DFT results

With r2SCAN+rVV10, we obtain for FrCmCl4 [P-1] a mean atomic volume of 31.4 Å^3/atom.
With r2SCAN, we obtain for PdErGe [Imm2] a mean atomic volume of 18.9 Å^3/atom.
Calculations on Laves phase Fe3U2Ge [P6_3/mmc] with r2SCAN yield an imaginary part of the interband dielectric function at 3 eV of 19 and an imaginary part of the interband dielectric function at 5 eV of 12.
With r2SCAN, we obtain for Y5Ge4 [Cmce] a mean net atomic charge of Y from Bader analysis of 1.61 e and a mean net atomic charge of Ge from Bader analysis of -2.01 e.
With r2SCAN, we obtain for ordered SrGa2.5Al1.5 [P-4m2] an average QTAIM atomic volume of Sr of 19.5 Å3, an average QTAIM atomic volume of Ga of 23.6 Å3 and an average QTAIM atomic volume of Al of 19.0 Å3.
With r2SCAN, we obtain for NpTh3Sr3N8 [R-3m] a mean atomic volume of 18.6 Å^3/atom.
With r2SCAN+rVV10, we obtain for DyPbCsI6 [P312] a main component V_zz of the EFG tensor at Cs of -0.38 ×10²¹ V/m², a η_Q(Cs) of 0.00, an abs(C_Q) for Cs of 0.031 MHz, a highest ν_NQR(Cs) of 0.007 MHz, a main component V_zz of the EFG tensor at Pb of -1.02 ×10²¹ V/m² and a η_Q(Pb) of 0.00.
Calculations on Cs4Ce3YSe8 [R-3m] with r2SCAN+rVV10 yield a depth of the other spin channel's band edge below the valence band maximum of 0.02 eV and a width of the fully spin-polarized energy window above the CBM of 0.03 eV.
With r2SCAN, we obtain for RhSnSbO6 [P42nm] an elastic constant C11 of 267 GPa, an elastic constant C12 of 202 GPa, an elastic constant C13 of 153 GPa, an elastic constant C33 of 488 GPa, an elastic constant C44 of 102 GPa and an elastic constant C66 of 218 GPa.
With r2SCAN+U, we obtain for KMnPO4 [P-1] a shortest P–O bond length of 1.54 Å, a shortest Mn–O bond length of 2.03 Å and a shortest K–O bond length of 2.66 Å.
Calculations on Mn2ScZrS6 [R3] with r2SCAN yield an abs(C_Q) for Zr of 1.35 MHz and a highest ν_NQR(Zr) of 0.406 MHz.
With r2SCAN shifted to the HSE06 gap, we obtain for Tb2GeTaN5 [Cmc2_1] a refractive index n_a at 589 nm of 3.19, a refractive index at 589 nm for light polarized along b of 3.07 and a n (E ∥ c, λ = 589 nm) of 2.96.
With r2SCAN+rVV10, we obtain for Tl3TmBi2Se6 [C2/m] a Bi 6p electron count per atom (filled states) of 2.3, a Se 4p electron count per atom (filled states) of 4.6 and a mean energy of the filled selenium 4p states measured from the valence band edge of -2.43 eV.
Calculations on MgI2·2H2O [C2/m] with r2SCAN+rVV10 yield a mean atomic volume of 17.2 Å^3/atom.
With r2SCAN, we obtain for Pd3LaO4 [Pm-3n] a rigidity modulus of 45.3 GPa, a Young's modulus of 126 GPa, a Poisson's ratio (μ) of 0.38, a mass per unit volume of 8.38 g/cc, a bulk modulus of elasticity of 182 GPa and a universal anisotropic index of 0.30.
With r2SCAN + SOC, we obtain for Ag3SeF [P21/c] a hole-band spin splitting of 0.00 meV, a linear spin-splitting coefficient for holes of 0.00 eV Å, a conduction-band spin splitting Δ_c of 0.00 meV and a CB spin-splitting coefficient α of 0.00 eV Å.
With r2SCAN, we obtain for NiZr [Pmma] a lightness in the CIE L*a*b* color space of 76, a CIE a* of 0.00, a colour coordinate b* of 6 and a CIELAB chroma C* of 6.
With r2SCAN, we obtain for InPdTiMg [P4mm] a partial DOS of Ti 3d states at E_F per eV and Ti atom of 1.29, a partial DOS of Pd 4d states at E_F per eV and Pd atom of 0.29, a partial DOS of In 5s states at E_F per eV and In atom of 0.048 and a partial DOS of In 5p states at E_F per eV and In atom of 0.25.
Calculations on Ag2SrSiSe4 [I222] with r2SCAN+rVV10 yield an average QTAIM atomic volume of Ag of 21.4 Å3, an average QTAIM atomic volume of Sr of 20.1 Å3, an average QTAIM atomic volume of Si of 8.1 Å3 and an average QTAIM atomic volume of Se of 31.4 Å3.
Calculations on Ni9CuGe2 [P4/mmm] with r2SCAN yield a Ni 3d electron count per atom (filled states) of 8.9, an occupied Ni 3d band centre relative to E_F of -2.03 eV, a Cu 3d electron count per atom (filled states) of 9.7, an occupied Cu 3d band centre relative to E_F of -2.94 eV, a Ge 4s electron count per atom (filled states) of 1.5 and an occupied Ge 4s band centre relative to E_F of -9.87 eV.
With r2SCAN+rVV10, we obtain for BaAgCmTe3 [Cmcm] a mean atomic volume of 32.7 Å^3/atom.
Calculations on InAsSe3 [Cmc2_1] with GW (G0W0 from r2SCAN) yield a calculated smallest direct band-gap energy E_g,dir of 1.80 eV, a quasiparticle renormalization factor Z at the VBM of 0.76, a Z_CBM of 0.77, a calculated E_g (with SOC) of 1.21 eV and a calculated SOC-corrected minimum direct gap of 1.67 eV.
With r2SCAN, we obtain for Cd2PbTl3F9 [P-3m1] a main component V_zz of the EFG tensor at Pb of -14.4 ×10²¹ V/m², a η_Q(Pb) of 0.00, a main component V_zz of the EFG tensor at Cd of 2.37 ×10²¹ V/m² and a η_Q(Cd) of 0.00.
With r2SCAN, we obtain for TiRh2Ag2S6 [C2/m] a shortest Rh–S bond length of 2.36 Å, a shortest Ti–S bond length of 2.44 Å and a shortest Ag–S bond length of 2.61 Å.
With r2SCAN+rVV10, we obtain for BiCaNaCl6 [P-31c] a shortest Bi–Cl bond length of 2.72 Å, a shortest Ca–Cl bond length of 2.73 Å and a shortest Na–Cl bond length of 2.82 Å.
With r2SCAN, we obtain for InZnIrCa [C2/m] an elastic constant C44 of 38.9 GPa, an elastic constant C55 of 30.7 GPa, an elastic constant C66 of 26.8 GPa, an elastic constant C15 of 1.0 GPa, an elastic constant C25 of -0.3 GPa and an elastic constant C35 of -13.3 GPa.
Calculations on Ca5N2S2 [C2/m] with r2SCAN yield a bulk/shear modulus ratio of 1.87, a v_l of 6.55 km/s, a transverse speed of sound of 3.66 km/s, a mean sound velocity v_m of 4.07 km/s, a Debye temperature of 442 K and a minimum lattice contribution to the thermal conductivity of 1.0 W/m-K.
With r2SCAN, we obtain for Heusler GaPd2Sc an imaginary part of the interband dielectric function at 0.5 eV of 38, an imaginary part of the interband dielectric function at 0.75 eV of 20, an imaginary part of the interband dielectric function at 1 eV of 21, an imaginary part of the interband dielectric function at 1.25 eV of 21, an imaginary part of the interband dielectric function at 1.5 eV of 18 and an imaginary part of the interband dielectric function at 2 eV of 6.1.
With r2SCAN, we obtain for InV2Ti2 [I4/mmm] an abs(C_Q) for V of 2.59 MHz, a highest ν_NQR(V) of 0.554 MHz, a main component V_zz of the EFG tensor at In of -6.47 ×10²¹ V/m², a η_Q(In) of 0.00, an abs(C_Q) for In of 121 MHz and a highest ν_NQR(In) of 20.1 MHz.
With r2SCAN, we obtain for InZr4Si [P4/mcc] a Fermi-level density of states of 0.81 per eV per atom.
With HSE06, we obtain for AgInS2O8 [R-3] a calculated smallest direct band-gap energy E_g,dir of 4.95 eV, a calculated E_g (with SOC) of 4.81 eV and a calculated SOC-corrected minimum direct gap of 4.81 eV.
With r2SCAN, we obtain for Ga2In5Zr4 [P2/m] a Zr 4d electron count per atom (filled states) of 3.2, an occupied Zr 4d band centre relative to E_F of -2.08 eV, an In 5s electron count per atom (filled states) of 1.0, an occupied In 5s band centre relative to E_F of -6.23 eV, an In 5p electron count per atom (filled states) of 2.1 and an occupied In 5p band centre relative to E_F of -3.23 eV.